Within SevenNet-0 (machine-learned potential), a F-on-O substitution (F(O)) (site 2 of 6) in Ti₃NbO₈ in Pmm2, No. 25 (1 in every 16 substituted) is found to have a substitution energy of 0.35 eV.

Within HSE06 hybrid DFT, As substituting for Ge (next to 2 Ge and 2 Sn) in SnGe in P-4m2 (1 in 16) (remark: doubtful) is found to have a substitution energy of 0.18 eV.

An Au-on-Fe substitution (Au(Fe)) in tetragonal Fe₂B in I4/mcm, No. 140 (1 in every 16 substituted) was studied in r2SCAN meta-GGA, where its substitution energy equals 2.04 eV.

A Si-on-As substitution (Si(As)) (site 1 of 3) in B₆PAs₃Sb₂ in P3m1, No. 156 (1 in every 12 substituted) was studied in DFT-LDA (remark: doubtful: it includes the strain energy of another functional's geometry), where its substitution energy equals 0.58 eV.

A Sc-on-Zr substitution (Sc(Zr)) in ZrHf₂C₂ in R-3m, No. 166 (1 in every 7 substituted) was studied in PET-MAD-S 1.6 (machine-learned potential), where its substitution energy equals 0.50 eV.

A P-on-O substitution (P(O)) (site 2 of 3) in PtSrBaO₃ in C2/m, No. 12 (1 in every 18 substituted) was studied in r2SCAN+D3(BJ)-ATM, where its substitution energy equals 4.79 eV.

Sn substituting for In (site 5 of 5) in In5AlAs6 in Pm (1 in 10) was studied in PET-MAD-S 1.6 (machine-learned potential), where its substitution energy equals 0.56 eV.

A P-on-Sb substitution (P(Sb)) in Au₃La₃Sb₄ in I-43d, No. 220 (1 in every 16 substituted) was studied in DFT (PBEsol), where its substitution energy equals 0.50 eV.

Within SevenNet-0 (machine-learned potential), Fe substituting for Rh in Hf3Rh2In3 in P-62m (1 in 6) is found to have a substitution energy of 1.10 eV.

Within DFT (PBEsol), a Cd-on-Al substitution (Cd(Al)) in AlLuB₂O₆ in R-3, No. 148 (1 in every 4 substituted) is found to have a substitution energy of 7.22 eV.

Within r2SCAN meta-GGA, Sn substituting for Sb in Ga4GeSb2Se in I-42m (1 in 10) (remark: doubtful) is found to have a substitution energy of 0.98 eV.

Within HSE06 hybrid DFT, a Cd-on-Al substitution (Cd(Al)) (next to 4 As) in Al₄PAs₃ in P-4m2, No. 115 (1 in every 16 substituted) is found to have a substitution energy of 1.95 eV.